Calculated properties

Compound & Symmetry & Method & Remark & Harmonic average of the effective mass of holes over crystal directions [m_0] \\
\hline
Hf1 S6 Sn1 Zr1 & R3 & r2SCAN+D3(BJ) & - & 0.865 \\
Bi1 K1 Mg2 Rb1 Sb1 & Imm2 & mBEEF & doubtful & 0.506 \\
K2SrCd2O4 & C2/m & GGA-PBEsol & doubtful & 1.548 \\
Cd2 Hg1 S2 Se1 & Imm2 & r²SCAN & - & 0.219 \\